ordered GaSe0.25S0.75 in Pm, monoclinic was studied in PET-OMat-S (machine-learned potential), where its Hill-averaged shear modulus G_H equals 16.28 GPa, its modulus of elasticity (Hill average) equals 41.70 GPa, its isotropic Poisson ratio (VRH) equals 0.280, its longitudinal wave velocity of the polycrystalline aggregate equals 3.729 km/s, its S-wave velocity of the polycrystalline material equals 2.060 km/s and its Debye characteristic temperature from elastic data equals 235.1 K.

Cd2ZnTe3 in P3m1 was studied in DFT (PBEsol), where its Hill-averaged shear modulus G_H equals 16.34 GPa, its modulus of elasticity (Hill average) equals 43.57 GPa, its elastic modulus C11 equals 68.01 GPa, its elastic modulus C12 equals 31.50 GPa and its elastic modulus C13 equals 29.18 GPa.

Within PBE+D3(BJ), SnZrS4 in P2/m, monoclinic (remark: doubtful) is found to have a Hill-averaged shear modulus G_H of 20.63 GPa, a modulus of elasticity (Hill average) of 51.73 GPa and an isotropic Poisson ratio (VRH) of 0.254.

Within PET-OMAD-S (machine-learned potential), Pb6SnS7 in R-3 is found to have a Hill-averaged shear modulus G_H of 25.42 GPa, a modulus of elasticity (Hill average) of 65.81 GPa, an elastic modulus C11 of 86.71 GPa, an elastic modulus C12 of 28.20 GPa, an elastic modulus C13 of 45.05 GPa and an elastic modulus C33 of 69.96 GPa.

Within r2SCAN meta-GGA, WTiN2 in Pmm2, orthorhombic is found to have a Hill-averaged shear modulus G_H of 258.9 GPa, a modulus of elasticity (Hill average) of 622.5 GPa, an isotropic Poisson ratio (VRH) of 0.202, a longitudinal wave velocity of the polycrystalline aggregate of 7.972 km/s, a S-wave velocity of the polycrystalline material of 4.872 km/s and a Debye characteristic temperature from elastic data of 746.3 K.

hexagonal close-packed palladium (hexagonal close-packed starting structure) was studied in PET-OMAD-S (machine-learned potential), where its Hill-averaged shear modulus G_H equals 34.23 GPa, its modulus of elasticity (Hill average) equals 97.03 GPa and its ΔE vs. FCC equals 27.82 meV atom⁻¹. In the lab, Pd (Fm-3m) shows a shear modulus of 48 GPa (polycrystal, 298 K). In the lab, Pd (fcc, Fm-3m) shows a Young's modulus of 121 GPa (293 K, dynamic).

Ni2FeMn in Cmmm, orthorhombic was studied in MEAM (force field), where its Hill-averaged shear modulus G_H equals 63.98 GPa, its modulus of elasticity (Hill average) equals 170.4 GPa, its isotropic Poisson ratio (VRH) equals 0.332, its longitudinal wave velocity of the polycrystalline aggregate equals 5.579 km/s, its S-wave velocity of the polycrystalline material equals 2.798 km/s and its Debye characteristic temperature from elastic data equals 412.9 K.

ordered PbGe0.5Si0.5 in C2/m, monoclinic was studied in PET-OMat-S (machine-learned potential), where its Hill-averaged shear modulus G_H equals 4.20 GPa and its modulus of elasticity (Hill average) equals 12.01 GPa.

NaAlGe in F-43m was studied in r2SCAN meta-GGA, where its Hill-averaged shear modulus G_H equals 36.84 GPa, its modulus of elasticity (Hill average) equals 89.01 GPa, its elastic modulus C11 equals 114.3 GPa, its elastic modulus C12 equals 19.09 GPa and its elastic modulus C44 equals 31.00 GPa.

Within PET-OMAD-S+D3(BJ) (machine-learned potential), ordered Sc0.5In0.5N in R-3m, rhombohedral is found to have a Hill-averaged shear modulus G_H of 114.3 GPa, a modulus of elasticity (Hill average) of 288.5 GPa, an elastic modulus C11 of 391.1 GPa, an elastic modulus C12 of 130.6 GPa, an elastic modulus C13 of 104.2 GPa and an elastic modulus C33 of 358.1 GPa.

Within MACE-MPA-0 (machine-learned potential), SnZrBa2O6 in P4/mmm, tetragonal is found to have a Hill-averaged shear modulus G_H of 82.98 GPa, a modulus of elasticity (Hill average) of 207.5 GPa, an elastic modulus C11 of 250.3 GPa, an elastic modulus C12 of 91.17 GPa, an elastic modulus C13 of 77.96 GPa and an elastic modulus C33 of 251.9 GPa.

RuIr3O8 in R-3 was studied in MACE-MPA-0 (machine-learned potential), where its Hill-averaged shear modulus G_H equals 118.5 GPa, its modulus of elasticity (Hill average) equals 309.3 GPa, its elastic modulus C11 equals 424.0 GPa, its elastic modulus C12 equals 184.3 GPa, its elastic modulus C13 equals 184.9 GPa and its elastic modulus C33 equals 424.2 GPa.

Within PET-OMAD-S (machine-learned potential), YSc7N8 in Cmmm, orthorhombic is found to have a Hill-averaged shear modulus G_H of 156.3 GPa and a modulus of elasticity (Hill average) of 370.2 GPa.

Within DFT (PBEsol), quartz (silicon(IV) oxide) in P3_221, trigonal is found to have a Hill-averaged shear modulus G_H of 34.80 GPa, a modulus of elasticity (Hill average) of 80.66 GPa, an elastic modulus C11 of 70.37 GPa, an elastic modulus C12 of 18.40 GPa and an elastic modulus C13 of 17.52 GPa. Measurements on SiO2 (P3221) find a shear modulus of 29.47 GPa (quartz, single crystal, effective shear modulus of the quartz crystal microbalance plate, not an isotropic average), a Young's modulus of 76 GPa (quartz, single crystal, whisker, along whisker axis), a C11 of 86.83 GPa (α-quartz), a C12 of 6.7 GPa (α (trigonal), single crystal, 298 K) and a C13 of 11.91 GPa (quartz, trigonal, single crystal, 298 K).

TiCr2Ge6 in C222 was studied in SevenNet-l3i5 (machine-learned potential), where its Hill-averaged shear modulus G_H equals 51.87 GPa, its modulus of elasticity (Hill average) equals 135.9 GPa, its isotropic Poisson ratio (VRH) equals 0.310, its longitudinal wave velocity of the polycrystalline aggregate equals 5.074 km/s, its S-wave velocity of the polycrystalline material equals 2.663 km/s and its Debye characteristic temperature from elastic data equals 360.9 K.

cubic potassium hexabromostannate(IV) in Fm-3m, cubic was studied in DFT (PBE), where its Hill-averaged shear modulus G_H equals 5.36 GPa, its modulus of elasticity (Hill average) equals 13.85 GPa, its elastic modulus C11 equals 16.05 GPa, its elastic modulus C12 equals 8.69 GPa and its elastic modulus C44 equals 6.89 GPa.